DFT results

| compound | space group | system | theory | E_vac − E_VBM [eV] |
|---|---|---|---|---|
| BaCd2Sb2 | No. 164 | (01-11) surface | r2SCAN+rVV10 | 3.89 |
| chalcopyrite NaPN2 | - | (110) surface | r2SCAN meta-GGA | 5.40 |